First-principles data

r2SCAN+rVV10 run on AgZnGaTe3 (space group Cm) finished: shear modulus = 19 GPa, Young's modulus = 52 GPa
r2SCAN+rVV10 run on Bi (space group Im-3m) finished: shear modulus = 17 GPa, Young's modulus = 47 GPa [measured: Bi (R-3m): shear modulus 12 GPa; Bi (rhombohedral, R-3m): Young's modulus 32 GPa]